Rh5Pt6In (Cmmm) by DFT (r2SCAN) -> states at Fermi level with spin-orbit coupling 1.29 per eV per atom